We ran r2SCAN on one impact of a neutral 25 eV Ar atom on (111)-oriented Si slab with each top Si atom singly terminated by Cl (perpendicular incidence, path 1.72 Å from Cl lying 2.1 Å above the top and 1.72 Å from Si lying at the top itself, slab temperature 0 K, at the time of largest force on the projectile) (remark: not checked against measurements; one trajectory, not a mean) and found that its E_pot − E_pot(slab at rest, projectile at ∞) is 13.15 eV.
When gaseous InMe3 (name: trimethylindium (TMIn)) is calculated with binary-encounter-Bethe (BEB) theory on G0W0 levels//ωB97X-D3(BJ) (remark: not checked against measurements), the total electron-impact ionization cross section Q_ion(10 eV) is 0.234 Å², the total electron-impact ionization cross section Q_ion(12 eV) is 0.878 Å², the total electron-impact ionization cross section Q_ion(15 eV) is 2.46 Å², the total electron-impact ionization cross section Q_ion(20 eV) is 5.81 Å², the total electron-impact ionization cross section Q_ion(30 eV) is 10.4 Å² and the total electron-impact ionization cross section Q_ion(50 eV) is 14.1 Å².
We ran r2SCAN+rVV10 on a surface O atom (bonded to H and Hf, and to Hf of the adsorbate; accepting an H bond from O; 1.7 Å below the adsorbate-free surface's top heavy atom) beside the adsorbed product of the step O-Hf(C5H5)(NMe2)2* + H2O → O-Hf(C5H5)(NMe2)(OH)* + HNMe2 (earlier: HfCp(NMe2)3 binds at O-H and loses NMe2 as HNMe2) on a-HfO2 (6.7 OH/nm²) (adsorbed at an areal density of 0.84/nm²) (remark: one small patch, and a learned potential made the glass; the product may have lower forms) and found that its O–H bond length is 0.97 angstrom, its O–Hf bond length is 2.19 angstrom, its d(O–Hf_ads) is 2.37 angstrom and its H-to-acceptor distance in the hydrogen bond received from oxygen is 1.97 angstrom.
When Hf_1 on Mo(211) is calculated with PBEsol (remark: the same calculation in r2SCAN+rVV10 missed its lab check on barriers), the surface migration energy by the hopping mechanism, easiest direction is 0.438 eV, the activation energy for adatom hopping in the second easiest direction is 2.577 eV and the surface exchange barrier is 1.507 eV.
When an ordered monolayer of the thiol C6H5F9S (R-SH → RS* + ½ H2, R = 1H,1H,2H,2H-perfluorohexyl) on bare Rh(111) is calculated with rev-vdW-DF2 (remark: not checked against measurements; a small difference, which magnifies errors), the differential reaction energy per molecule from 2.30 to 2.68 molecules/nm² (negative = favorable) is -3.1 eV and the differential reaction energy per molecule from 2.68 to 3.22 molecules/nm² (negative = favorable) is -2.3 eV.
We ran r2SCAN+rVV10 on the band of the symmetric C-H stretch of CH3 bonded to Si (2 modes per cell) at the reacting site after the step SiMe3* → SiMe2* + Me* (earlier: SiMe3(NMe2) dissociates at its bond to NMe2) on clean Ir(111) (1.0 nm² supercell) (remark: not checked against measurements; the product may have lower forms) and found that its out-of-plane IR intensity per cell is 1.9 km/mol.
We ran optB88-vdW//rev-vdW-DF2 on the reaction PtF6* → PtF5* + F* on Pt(111) (remark: this method puts whole depositions too far uphill) and found that its energy change of the surface reaction, each species adsorbed on its own is -0.25 eV.
When cobalt monoaluminide (CoAl) [Pm-3m, cubic] (tensile loading in the [221] direction, uniaxial stress state) is calculated with r2SCAN (remark: run without spin, though a magnetic state lies lower at the highest stress; past the first instability in r2SCAN), the [1-10] lateral strain at a longitudinal tensile strain of 17.5% is -1.8 %, the [1-10] lateral strain at a longitudinal tensile strain of 20% is -2.3 %, the [1-10] lateral strain at a longitudinal tensile strain of 22.5% is -2.4 %, the [1-10] lateral strain at a longitudinal tensile strain of 25% is -2.6 %, the [1-10] lateral strain at a longitudinal tensile strain of 27.5% is -2.8 % and the [1-10] lateral strain at a longitudinal tensile strain of 30% is -3.0 %.
When substitutional Hf replacing one Si atom at a depth of 5.1 Å beneath the Si-terminated C49-TiSi2(021) surface (lattice constants in the order a < c < b) is calculated with rev-vdW-DF2 (remark: the real surface would probably be partly covered by its own adatoms), the height h of Hf above the top atoms of the bare surface is -4.97 angstrom, the distance of Hf from the ideal lattice position is 0.12 angstrom, the shortest Hf–Si distance is 2.64 angstrom, the shortest Hf–Ti distance is 2.75 angstrom, the net Bader charge of Hf is 0.99 e and the maximum relaxation distance of any host atom is 0.21 angstrom.
When the aqueous cleavage of the Sn-O bond of Sn(OH)3-OSn(OH)3 (a cluster model of SnO2) by HF (1 further explicit water, etchant at 1 mol/L, a path on which the metal first binds the new group) is calculated with ωB97M-V/C-PCM//B3LYP-D4 (remark: this method missed its lab check; the metal has fewer neighbors than in many solids, so may react far more easily than its film; the metal may hold too few waters; ωB97M-V's barriers on metals are below measured ones; forms with a further bridge, which can be much lower, were left out), the log10 of the reaction rate per bond in 1/s from the Eyring equation at 25 °C with 1 M etchant is 1.5.
When the Y–Nb complex (YZr–NbZr) in monoclinic zirconium(IV) oxide [P21/c, monoclinic] (energetically preferred configuration in each charge state) is calculated with HSEsol (remark: its two charges lie on unlike sites or axes; not checked against measurements), the (-/0) acceptor level above the valence band is 4.13 eV, the dε(0/-1)/dP, referenced to the VBM is 22 meV/GPa and the pressure coefficient of the (0/-1) transition level relative to the conduction band, as depth below the CBM is -16 meV/GPa.
When a vacant O site near the interface of orthorhombic-phase HfO2(100) on amorphous SiO2 (o-HfO2, 0.3 Å from interface 2, 2×Hf + 1×Si coordination) is calculated with HSE06 (remark: one site in one model), the net spin moment of the cell at charge +1 is 1 Bohr magnetons, the closest Si···Hf approach across the vacancy at charge state +1 is 3.24 angstrom and the maximum Hirshfeld spin moment on a single atom (Si), charge state +1 is 0.48 Bohr magnetons.
When a surface Ta atom (bonded to 10 Ta, and to Ru of the adsorbate; 0.1 Å below the adsorbate-free surface's top heavy atom) beside reacted RuO4 (split into ORu (on Ta) and 3 × O (on Ta)) on clean Ta(110) (adsorbed at an areal density of 0.81/nm²) is calculated with PBEsol ΔSCF on r2SCAN+rVV10 geometries (remark: its lab check passed, but had no case like this; other products may be lower), the Ta 4f7/2 core-level binding energy (CLBE, Fermi-level reference, aligned to one measured peak) is 21.85 eV and the binding energy offset of the tantalum 4f7/2 photoemission peak from the substrate's own peak is 0.28 eV.
We ran r2SCAN on beryllium selenide (BeSe) [F-43m, cubic] ((111)[11-2] shear loading, all other σij = 0) and found that its d(Be–Se) of the most stretched bond at shear strain γ = 17.5% is 2.267 angstrom, its d(Be–Se) of the most stretched bond at shear strain γ = 21% is 2.279 angstrom, its d(Be–Se) of the most stretched bond at shear strain γ = 24.5% is 2.292 angstrom, its d(Be–Se) of the most stretched bond at shear strain γ = 28% is 2.307 angstrom, its d(Be–Se) of the most stretched bond at shear strain γ = 31.5% is 2.324 angstrom and its d(Be–Se) of the most stretched bond at shear strain γ = 35% is 2.343 angstrom.
We ran CCSD(T)//ωB97X-D3(BJ) on the dissociation of gaseous Pd(O2CH)2 into Pd(O2CH) and O2CH (remark: not checked against measurements) and found that its BDE(0 K) is 3.66 eV.
When a slab model of the orthorhombic Pca21 Hf0.5Zr0.5O2 (001) surface (free-standing, 6 cation layers) (P along c, Hf/Zr alternating planes, 1×2, +P face capped with 2 OH⁻ and −P face with 2 H⁺, 1×Ca_Hf and 1×V_O per 53 Å² cell, dopants in the topmost cation layer at the OH⁻-capped +P face) is calculated with r2SCAN+rVV10 (remark: not checked against measurements; includes a lasting rearrangement of the host), the mean Δ bond vector, doped vs undoped, cation layer 1 from the positive end of the polarization is 0.55 angstrom, the mean Δ bond vector, doped vs undoped, cation layer 2 from the positive end of the polarization is 0.18 angstrom, the mean Δ bond vector, doped vs undoped, cation layer 3 from the positive end of the polarization is 0.06 angstrom, the mean Δ bond vector, doped vs undoped, cation layer 4 from the positive end of the polarization is 0.02 angstrom, the mean Δ bond vector, doped vs undoped, cation layer 5 from the positive end of the polarization is 0.01 angstrom and the mean Δ bond vector, doped vs undoped, cation layer 6 from the positive end of the polarization is 0.00 angstrom.